crystal & symmetry & system & theory & remark & ⁷⁵As isotropic hyperfine coupling constant a_iso [MHz] & ⁷⁵As anisotropic hyperfine constant b (A∥ = a + 2b) [MHz] \\
\hline
As1 Ga1 & - & vanadium substitutional on gallium, charge -1, spin 3/2, about C3v symmetry, nucleus: As with 4 Ga at 2.44 to 2.45 Å, 6.08 Å from the atom with the most spin, mean of 3 alike & HSE06 & the isotropic part lacks core polarization; in a test radical the isotropic part was over 25% off the all-electron value & 9.79 & -0.19 \\
C & Fd-3m & As on C's site next to Be on C's site, charge 0, spin 1/2, about C3v symmetry, nucleus: As with 3 C at 1.80 Å and 1 Be at 1.89 Å, part of the defect and with the most spin & r2SCAN on HSE06 geometries & the isotropic part lacks core polarization; in a test radical the isotropic part was over 25% off the all-electron value & 1531 & 118 \\
Ga1 N1 & - & fluorine–arsenic complex (FN–AsN), charge +1, spin 1/2, about C1 symmetry, nucleus: As with 4 Ga at 2.27 to 2.31 Å, part of the defect, 2.28 Å from the atom with the most spin & r2SCAN on HSE06 geometries & this charge is never the stable one; the isotropic part lacks core polarization; in a test radical the isotropic part was over 25% off the all-electron value & 27.3 & 10.6 \\